compound; theory; remark; result
monoclinic indium tantalate (010) with a cubic LaRh₂(111) overlayer; r2SCAN+rVV10; this method failed a lab check: work of separation; work of separation 2.25 J/m²
cubic RuGe(100) with a cubic titanium nitride (100) overlayer; r2SCAN+rVV10; this method failed a lab check: work of separation; work of separation 2.04 J/m²
cubic holmium nitride (100) with a trigonal samarium oxysulfide (0001) overlayer; r2SCAN+rVV10; -; "work of separation 1.48 J/m²; shortest distance across 2.17 Å; interface dipole 0.267 eV"
tungsten(111) (Im-3m) with a tetragonal molybdenum disilicide (110) overlayer; r2SCAN+rVV10; -; "work of separation 4.74 J/m²; shortest distance across 2.39 Å; contact potential -0.0982 eV"
tetragonal Sr₄P₂O(001) with a rhombohedral barium hexafluorosilicate (10-10) overlayer; r2SCAN+rVV10; -; "work of separation 0.464 J/m²; shortest distance across 2.44 Å; interface dipole 0.569 eV"
orthorhombic InGaN₂(100) [wurtzite (11-20)] with a tetragonal barium titanate (100) overlayer; r2SCAN+rVV10; -; "work of separation 2.69 J/m²; shortest distance across 1.97 Å; interface dipole 0.505 eV"
orthorhombic dinickel germanide (001) with a hexagonal molybdenum monocarbide (11-20) overlayer, coincidence cell 3; r2SCAN+rVV10; -; "work of separation 4.40 J/m²; shortest distance across 1.84 Å; contact potential -0.452 eV"
orthorhombic tin monosulfide (100) with an orthorhombic indium monosulfide (010) overlayer, coincidence cell 2; r2SCAN+rVV10; -; "work of separation 0.264 J/m²; shortest distance across 3.34 Å; interface dipole 0.563 eV"